Calculated properties

## In<sub>6</sub>AlN<sub>7</sub> (I-4m2)
PET-MAD-S 1.6 (machine-learned potential) results
elastic constant C44: 89.70 GPa
Poisson's ratio (Hill average): 0.316
Vickers hardness (empirical estimate): 9.307 GPa
longitudinal speed of sound in a polycrystal: 5.913 km/s
transverse speed of sound in a polycrystal: 3.067 km/s
elastic Debye temperature: 416.9 K

## WPd<sub>2</sub> (Immm), +2% biaxial strain in the (001) plane
HSEsol results
theoretical band gap: 0.0 eV